With r2SCAN, we obtain for MnTh3Sb3N3 in P4/nmm an enthalpy of formation of -1.39 eV/atom. Calculations on Ba2MgP2 in #36 with LAK yield an enthalpy of formation of -1.14 eV/atom.